First-principles data

Calculations on an O atom (bonded to C, and to Ti of the surface) of intact adsorbed COS on bare TiN(100) surface (coverage 0.86 × 10¹⁴ cm⁻²) with r2SCAN ΔSCF on r2SCAN+rVV10 geometries (remark: not checked against measurements) yield a BE(O 1s) + Φ(adsorbate-free surface) − BE(O 1s, O bonded to C in COS gas) of -6.41 eV, an O 1s BE shift, initial-state part (adsorbate-free surface WF added, reference: O bonded to C in gas-phase COS) of -2.94 eV and an O 1s BE shift due to final-state effects, referenced to O bound to C in COS vapor (WF of the adsorbate-free surface added to the BE) of -3.47 eV.
Calculations on an O atom (of a hydroxyl; neighbours Ga at 1.85 Å (which has 4 O), In at 2.20 Å (6 O); H at 1.003 Å; 1.0 Å from the defect) at interstitial H (charge +1; as a hydroxyl; nearest metals Ga at 2.4 Å, Ga at 2.5 Å, In at 2.6 Å, Ga at 2.9 Å and In at 3.3 Å) in amorphous In-Ga oxide (In:Ga = 1:2) with LAK ΔSCF on r2SCAN geometries (remark: a learned potential made the glass; includes a lasting rearrangement of the glass; without the cell's charged background, about 0.2 eV higher per unit of positive charge) yield a ΔBE(O 1s) relative to the O mean in the defect-free film of 0.76 eV.
With LAK ΔSCF on r2SCAN geometries, we obtain for an O atom (neighbours Ga at 1.88 Å (which has 5 O), Zn at 1.88 Å (4 O), Zn at 1.92 Å (4 O); 3.15 Å from the defect) at interstitial H (charge -1; as H on metal; nearest metals Zn at 1.6 Å, Zn at 1.9 Å, Zn at 2.7 Å, Ga at 2.9 Å and Zn at 3.3 Å) in amorphous oxide with a metal composition of In:Ga:Zn = 1:3:6 (remark: not checked against measurements; a learned potential made the glass; usually not the lowest form at this charge; includes a lasting rearrangement of the glass; without the cell's charged background, about 0.2 eV higher per unit of positive charge) a ΔBE(O 1s) relative to the O mean in the defect-free film of -0.41 eV.
With HSE06 ΔSCF on r2SCAN+rVV10 geometries, we obtain for an O atom (in C5H5MgO3; bonded to C and O; one of 2 alike) of the adsorbed product of the step O-Mg(C5H5)* + O3 → O-Mg(C5H5O3)* (earlier: MgCp2 binds at O-H and loses Cp as CpH) on hydroxyl-covered MgO(111) bearing 13.1 bridge-bonded OH per nm² (coverage 1.09 × 10¹⁴ cm⁻²) (remark: not checked against measurements; the product may have lower forms; less sure, as electrons probably drifted into a level that the hole pulls down) an O 1s core-level shift with respect to O bound to another O in gaseous O$_3$ of -5.43 eV.
Calculations on an O atom (bonded to 3 Al at 1.77 to 1.88 Å; 4.1 Å from the defect's centre; 3.7 Å into the amorphous Al2O3 from the interface) at an O vacancy with added 2 F (charge 0; 2.4 Å into the amorphous Al2O3 from the interface) in a stack of amorphous InGaZnO$_4$ capped with amorphous Al$_2$O$_3$ with r2SCAN ΔSCF on HSE06 geometries (remark: atoms' shifts narrowly missed their lab check; one small model of the interface) yield a change in the same atom's O 1s binding energy on introducing the defect of 0.51 eV.
Calculations on an O atom (bonded to C, and to 3 Cu of the surface) of intact adsorbed OCH3 on clean Cu(111) surface (coverage 1.14 × 10¹⁴ cm⁻²) with r2SCAN ΔSCF on r2SCAN+rVV10 geometries (remark: not checked against measurements) yield an O 1s BE shift from O with 2 bonded H neighbors in H$_2$O vapor (WF of the adsorbate-free surface added) of -4.14 eV, an initial-state O 1s binding energy shift (vs. O bound to 2 H in gaseous H$_2$O, work function of the adsorbate-free surface added) of 1.14 eV and a final-state (FS) term of the O 1s CLS (ref. O bound to 2 H in H$_2$O gas, adsorbate-free surface WF added) of -5.28 eV.
Calculations on an O atom (bonded to 3 Al at 1.72 to 1.93 Å; 4.1 Å from the defect's centre; 3.3 Å into the amorphous Al2O3 from the interface) at an O vacancy (charge 0; 2.8 Å into the amorphous Al2O3 from the interface) in a stack of Al$_2$O$_3$ on In$_{0.5}$Ga$_{0.5}$As(001) (As-term.) with HSE06 ΔSCF (remark: atoms' shifts narrowly missed their lab check; one small model of the interface; the alloy is an ordered stand-in) yield a change in the same atom's O 1s binding energy on introducing the defect of -0.26 eV.
Calculations on an O atom (neighbours In at 2.08 Å (which has 5 O), In at 2.16 Å (5 O), In at 2.34 Å (6 O); 2.19 Å from the defect) at an O vacancy holding two H (charge 0; as two H on metals; the missing O was bonded to 2 In, 1 Ga and 1 Zn; nearest metals Zn at 1.7 Å, Ga at 2.0 Å, In at 2.8 Å, In at 2.8 Å and In at 3.2 Å) in amorphous In-Ga-Zn oxide (In:Ga:Zn = 3:2:1) with HSE06 ΔSCF on r2SCAN geometries (remark: not checked against measurements; a learned potential made the glass; includes a lasting rearrangement of the glass) yield a ΔBE(O 1s) relative to the O mean in the defect-free film of 0.12 eV.
Calculations on an O atom (neighbours Zn at 1.80 Å (which has 3 O), Ga at 1.89 Å (4 O), Zn at 1.99 Å (5 O), Zn at 2.16 Å (4 O); 3.59 Å from the defect) at an O vacancy (charge +2; the missing O was bonded to 1 Ga and 3 Zn; nearest metals Zn at 2.5 Å, Zn at 2.7 Å, Zn at 2.8 Å, Zn at 2.9 Å and Ga at 3.0 Å) in a-GaZnO (Ga:Zn = 1:2) with HSE06 ΔSCF on r2SCAN geometries (remark: not checked against measurements; a learned potential made the glass; includes a lasting rearrangement of the glass; without the cell's charged background, about 0.2 eV higher per unit of positive charge) yield a ΔBE(O 1s) relative to the O mean in the defect-free film of -0.01 eV.
Calculations on the (B$_\text{Si}$–V$_\text{O}$) defect complex in zircon-type HfSiO$_4$ (charge +1, atom: O with 1 B at 1.38 Å and 2 Hf at 2.21 to 2.40 Å, 1.4 Å from the defect) with HSE06 ΔSCF on r2SCAN geometries (remark: such values missed their lab check) yield an O 1s core-level binding energy shift from the defect-free crystal of 0.40 eV.
Calculations on the (V$_\text{O}$–H$_\text{i}$) defect complex in ZrSiO$_4$ in No. 141 (charge -3, atom: O with 1 Si at 1.58 Å and 1 Zr at 2.00 Å, 4.3 Å from the defect) with HSE06 ΔSCF on r2SCAN geometries (remark: such values missed their lab check) yield an O 1s core-level binding energy shift from the defect-free crystal of -1.52 eV.
With PBEsol ΔSCF on HSE06 geometries, we obtain for an O atom (bonded to 3 Ga at 1.89 to 2.09 Å and 1 In at 2.41 Å; 2.3 Å from the defect's centre; 6.5 Å into the amorphous InGa3Zn2O8 from the interface) at an O vacancy (charge 0; 6.5 Å into the amorphous InGa3Zn2O8 from the interface) in a stack of amorphous InGa$_3$Zn$_2$O$_8$ capped with amorphous Al$_2$O$_3$ (remark: atoms' shifts narrowly missed their lab check; one small model of the interface) an O 1s XPS peak shift toward higher binding energy from the average position inside the amorphous InGa$_3$Zn$_2$O$_8$ before the defect is introduced of 0.31 eV, an initial-state O 1s CLS vs. the mean line of the defect-free a-InGa$_3$Zn$_2$O$_8$ interior of 0.49 eV and a ΔBE(O 1s), final-state component, w.r.t. avg. BE inside defect-free a-InGa$_3$Zn$_2$O$_8$ of -0.18 eV.
Calculations on an O atom (bonded to 2 Hf at 1.95 to 1.99 Å and 1 W at 2.15 Å; 2.0 Å from the defect's centre; 2.2 Å into the monoclinic HfO2(010) from the electrode's outer plane) at an O vacancy (3.9 Å into the monoclinic HfO2(010) from the electrode's outer plane) in a stack of W(110)–monoclinic HfO$_2$(010)–W(110) junction with O added at an areal density of 5.6 nm⁻² with LAK ΔSCF on r2SCAN geometries (remark: atoms' shifts narrowly missed their lab check; one small model of the interface; includes a wider rearrangement of the stack) yield a change in the same atom's O 1s binding energy on introducing the defect of 0.20 eV.
With HSE06 ΔSCF, we obtain for an O atom (bonded to 2 Si at 1.63 to 1.66 Å with an angle of 164°; 3.5 Å from the defect's centre; 1.0 Å into the amorphous SiO2 from the interface at the Si face (0001) of 4H-SiC) at an O vacancy with added F (charge 0; spin moment 1 μB; 1.0 Å into the amorphous SiO2 from the interface at the Si face (0001) of 4H-SiC) in a stack of SiO$_2$ on 4H-SiC(0001) and (000-1) (remark: atoms' shifts narrowly missed their lab check; one small model of the interface; the mean of any spin-split line) a change in the same atom's O 1s binding energy on introducing the defect of 0.05 eV.
With HSE06 ΔSCF on r2SCAN geometries, we obtain for the (F$_\text{O}$–Y$_\text{La}$) defect complex in hexagonal La$_2$O$_3$ (charge +1, on the O site with 6 La at 2.73 Å, atom: O with 1 Y at 2.20 Å and 3 La at 2.37 to 2.45 Å, 2.2 Å from the defect) (remark: such values missed their lab check) an O 1s XPS chemical shift vs. the equivalent site in the defect-free crystal of 0.20 eV and an O 1s core-level shift with respect to the site-averaged pristine bulk value of 0.33 eV.
With LAK ΔSCF on r2SCAN geometries, we obtain for a random atom in a-GaZnO (Ga:Zn = 5:1) (without defects) (remark: not checked against measurements; a learned potential made the glass) a mean O 1s core-level binding-energy shift over 64 sites (relative to the O mean in the defect-free film) of -0.04 eV, an O 1s core-level binding energy shift relative to the O average in the defect-free film (minimum over 64 sites) of -1.11 eV, a highest of 64 site-resolved oxygen 1s binding-energy shifts, with the oxygen mean in the defect-free film taken as zero of 0.87 eV, a 1-sigma scatter of the oxygen 1s core-electron binding energy shift (ΔCEBE) across 64 sites of 0.42 eV, a ΔBE(O 1s) vs. the defect-free film's O mean, avg. of the 27 sites bonded to 2 Ga + 1 Zn of -0.18 eV and an average O 1s binding energy shift of the 26 O atoms coordinated by 3 Ga, with respect to the O average in the defect-free film of 0.13 eV.
With HSE06 ΔSCF, we obtain for an O atom (bonded to 1 H at 0.98 Å and 3 In at 2.19 to 2.28 Å; bonded to the added H; 3.1 Å into the amorphous In2O3 from the interface) at an In vacancy with added 3 H (charge +6; 3.0 Å into the amorphous In2O3 from the interface) in a stack of amorphous In$_2$O$_3$ capped with amorphous HfO$_2$ (remark: atoms' shifts narrowly missed their lab check; one small model of the interface; includes a wider rearrangement of the stack; an unsure alignment) a change in the same atom's O 1s binding energy on introducing the defect of 2.73 eV.
With HSE06 ΔSCF on r2SCAN geometries, we obtain for an O atom (neighbours Ga at 1.81 Å (which has 4 O), Ga at 2.01 Å (6 O), In at 2.22 Å (3 O); 3.68 Å from the defect) at an O vacancy holding one H (charge -1; as H on metal; the missing O was bonded to 1 In and 2 Ga; nearest metals Ga at 1.6 Å, Ga at 2.0 Å, In at 2.2 Å, Ga at 3.3 Å and Ga at 3.3 Å) in a-InGaO (In:Ga = 1:5) (remark: not checked against measurements; a learned potential made the glass; metals trap two of the electrons, and in HSE06 such forms are almost never as stable as charge +1; without the cell's charged background, about 0.2 eV higher per unit of positive charge) a ΔBE(O 1s) relative to the O mean in the defect-free film of -0.77 eV.
Calculations on an O atom (bonded to 1 N at 1.54 Å and 2 Al at 1.77 to 1.84 Å; bonded to the added N; 5.1 Å into the amorphous Al2O3 from the interface) at an O vacancy with added N (charge +1; 5.3 Å into the amorphous Al2O3 from the interface) in a stack of amorphous InGaZn$_4$O$_7$ capped with amorphous Al$_2$O$_3$ with PBEsol ΔSCF on HSE06 geometries (remark: atoms' shifts narrowly missed their lab check; one small model of the interface; a final state kept from drawing electrons into an empty level) yield an O 1s XPS peak shift toward higher binding energy from the average position inside the amorphous Al$_2$O$_3$ before the defect is introduced of 1.85 eV, an initial-state O 1s CLS vs. the mean line of the defect-free a-Al$_2$O$_3$ interior of 2.15 eV and a ΔBE(O 1s), final-state component, w.r.t. avg. BE inside defect-free a-Al$_2$O$_3$ of -0.30 eV.
With HSE06 ΔSCF on r2SCAN geometries, we obtain for a random atom in amorphous oxide with a metal composition of In:Ga:Zn = 1:1:2 (without defects) (remark: not checked against measurements; a learned potential made the glass) a ΔBE(O 1s) vs. the defect-free film's O mean, avg. of the 3 sites bonded to 1 In + 2 Zn of -0.67 eV, a ΔBE(O 1s) vs. the defect-free film's O mean, avg. of the 9 sites bonded to 1 In + 3 Zn of -0.10 eV, a mean Zn 2p core-level binding-energy shift over 16 sites (relative to the Zn mean in the defect-free film) of -0.04 eV, a Zn 2p core-level binding energy shift relative to the Zn average in the defect-free film (minimum over 16 sites) of -0.54 eV and a highest of 16 site-resolved zinc 2p binding-energy shifts, with the zinc mean in the defect-free film taken as zero of 0.40 eV.
Calculations on an O atom (bonded to 2 Si at 1.61 to 1.64 Å with an angle of 141°; 4.1 Å from the defect's centre; 0.8 Å into the amorphous SiO2 from the Si0.75Ge0.25/SiO2 interface at the channel's lower face) at a Si dangling bond (backed by two Ge and one Si) with added Cl (charge 0; 0.1 Å into the Si0.75Ge0.25 from the Si0.75Ge0.25/SiO2 interface at the channel's lower face) in a stack of HfO$_2$/SiO$_2$ on (001) Si$_{0.75}$Ge$_{0.25}$ coherently strained to silicon with r2SCAN ΔSCF on HSE06 geometries (remark: atoms' shifts narrowly missed their lab check; one small model of the interface; the alloy is an ordered stand-in) yield an O 1s core-electron binding energy (CEBE) minus its mean inside the amorphous SiO$_2$ on the channel's top face without the defect of -0.65 eV.
With HSE06 ΔSCF on r2SCAN geometries, we obtain for the (Y$_\text{Hf}$–V$_\text{O}$) defect complex in m-HfO$_2$ (charge +1, on the O site with 3 Hf at 2.04 to 2.14 Å, atom: O with 2 Hf at 1.99 to 2.09 Å and 1 Y at 2.24 Å, 2.2 Å from the defect) (remark: such values missed their lab check) an O 1s XPS chemical shift vs. the equivalent site in the defect-free crystal of 0.19 eV and an O 1s core-level shift with respect to the site-averaged pristine bulk value of -0.07 eV.
With LAK ΔSCF on r2SCAN geometries, we obtain for an O atom (neighbours Zn at 1.94 Å (which has 4 O), Zn at 1.98 Å (4 O), Zn at 2.00 Å (4 O), In at 2.16 Å (6 O)) in amorphous In-Zn oxide (In:Zn = 1:2) (defect-free, quenched sample 3) (remark: not checked against measurements; a learned potential made the glass) a ΔBE(O 1s) relative to the O mean in the defect-free film of 0.42 eV.
With r2SCAN ΔSCF on r2SCAN+rVV10 geometries, we obtain for an O atom (in C3H8O3V; bonded to C and V) of the adsorbed product of the step O-VO(OiPr)2* + H2O → O-VO(OH)(OiPr)* + iPrOH (earlier: VO(OiPr)3 binds at O-H and loses OiPr as iPrOH) on α-cristobalite SiO2(101) with 4.9 single silanols per nm² (coverage 0.61 per nm²) (remark: not checked against measurements; the product may have lower forms) a core-level O 1s binding-energy shift (relative to O bonded to C and V in gaseous VO(OiPr)3) of 0.70 eV, an initial-state part of the O 1s shift (relative to O bonded to C and V in gaseous VO(OiPr)3) of 1.25 eV and a final-state (screening) part of the O 1s shift (relative to O bonded to C and V in gaseous VO(OiPr)3) of -0.55 eV.
With HSE06 ΔSCF, we obtain for an O atom (bonded to 3 Al at 1.76 to 1.84 Å; 2.2 Å from the defect's centre; 2.8 Å into the amorphous Al2O3 from the interface) at an O vacancy (charge +2; 4.4 Å into the amorphous Al2O3 from the interface) in a stack of a-Al$_2$O$_3$ on (-201)-oriented β-Ga$_2$O$_3$ (remark: atoms' shifts narrowly missed their lab check; one small model of the interface; the glass has partly ordered) a change in the same atom's O 1s binding energy on introducing the defect of 2.35 eV.
Calculations on a random atom in a-InGaO (In:Ga = 1:1) (without defects) with r2SCAN ΔSCF (remark: not checked against measurements; a learned potential made the glass) yield a mean O 1s core-level binding-energy shift over 64 sites (relative to the O mean in the defect-free film) of 0.04 eV, an O 1s core-level binding energy shift relative to the O average in the defect-free film (minimum over 64 sites) of -1.23 eV, a highest of 64 site-resolved oxygen 1s binding-energy shifts, with the oxygen mean in the defect-free film taken as zero of 1.05 eV, a 1-sigma scatter of the oxygen 1s core-electron binding energy shift (ΔCEBE) across 64 sites of 0.45 eV, a ΔBE(O 1s) vs. the defect-free film's O mean, avg. of the 15 sites bonded to 2 In + 1 Ga of -0.19 eV and a ΔBE(O 1s) vs. the defect-free film's O mean, avg. of the 12 sites bonded to 2 In + 2 Ga of 0.35 eV.
With HSE06 ΔSCF on r2SCAN geometries, we obtain for Y on Al's site next to Zn on Al's site in alpha-Al2O3 in R-3c (charge -1, atom: O with 2 Al at 1.75 to 1.83 Å, 1 Y at 2.04 Å and 1 Zn at 2.18 Å, 2.0 Å from the defect) (remark: such values missed their lab check) an O 1s core-level binding energy shift from the defect-free crystal of -1.33 eV.
Calculations on the (Ca$_\text{Zr}$–Si$_\text{Zr}$) defect complex in monoclinic ZrO$_2$ in No. 14 (charge -2, atom: O with 1 Si at 1.62 Å, 1 Zr at 2.02 Å and 1 Ca at 2.32 Å, 1.6 Å from the defect) with HSE06 ΔSCF on r2SCAN geometries (remark: such values missed their lab check) yield an O 1s XPS chemical shift vs. the equivalent site in the defect-free crystal of 0.27 eV and an O 1s core-level shift with respect to the site-averaged pristine bulk value of 0.02 eV.
With r2SCAN ΔSCF, we obtain for the O atom (of those within 4 Å) whose 1s level changes most at interstitial H (charge -1) in a-InZnO (In:Zn = 1:5) (remark: not checked against measurements; a learned potential made the glass; without the cell's charged background, about 0.2 eV higher per unit of positive charge; some sites aren't minima in HSE06; some sites include a lasting rearrangement of the glass; most sites probably have a lower form) a mean O 1s core-level binding-energy shift over 24 sites (relative to the O mean in the defect-free film) of -0.16 eV, an O 1s core-level binding energy shift relative to the O average in the defect-free film (minimum over 24 sites) of -0.97 eV, a highest of 24 site-resolved oxygen 1s binding-energy shifts, with the oxygen mean in the defect-free film taken as zero of 0.50 eV, a ΔBE(O 1s) vs. the defect-free film's O mean, avg. of the 3 sites bonded to 1 In + 2 Zn of -0.67 eV, a ΔBE(O 1s) vs. the defect-free film's O mean, avg. of the 8 sites bonded to 1 In + 3 Zn of -0.06 eV and an average O 1s binding energy shift of the 7 O atoms coordinated by 4 Zn, with respect to the O average in the defect-free film of -0.15 eV.
Calculations on an O atom (bonded to 2 Si at 1.60 to 1.72 Å with an angle of 149°; 2.4 Å from the defect's centre; 0.2 Å into the Si from the interface) at interstitial H (charge -1; 0.1 Å into the amorphous Si4O5N2 from the interface) in a stack of Si4O5N2 on Si(001) with r2SCAN ΔSCF on HSE06 geometries (remark: atoms' shifts narrowly missed their lab check; one small model of the interface; includes this model's interface dipole) yield an O 1s XPS peak shift toward higher binding energy from the average position inside the amorphous Si$_4$O$_5$N$_2$ before the defect is introduced of -1.58 eV.
Calculations on an O atom (bonded to 3 Al at 1.79 to 1.99 Å; 2.6 Å from the defect's centre; 1.6 Å into the amorphous Al2O3 from the interface at the N face (000-1) of GaN) at interstitial H (charge -1; 3.2 Å into the amorphous Al2O3 from the interface at the N face (000-1) of GaN) in a stack of Al2O3 on GaN(0001) with r2SCAN ΔSCF on HSE06 geometries (remark: atoms' shifts narrowly missed their lab check; one small model of the interface; the glass has partly ordered; includes a wider rearrangement of the stack) yield an O 1s XPS peak shift toward higher binding energy from the average position inside the amorphous Al$_2$O$_3$ before the defect is introduced of -0.89 eV.
Calculations on an O atom (bonded to C, and to Ta of the surface) of intact adsorbed acetic acid on a-Ta$_2$O$_5$ functionalized with OH at 4.7 groups/nm² (coverage 0.79 × 10¹⁴ cm⁻²) with PBEsol ΔSCF on r2SCAN+rVV10 geometries (remark: not checked against measurements; one small patch, and a learned potential made the glass; the surface is metastable, as it has a lower form; at best metastable, as a reacted form is lower) yield a ΔBE(O 1s) vs. O bonded to C in AcOH(g) of -0.87 eV.